DFT results

Ba3FeSbO7 [I4mm] | HSE06 | calculated direct band gap: 2.90 eV | calculated energy gap including spin-orbit interaction: 2.47 eV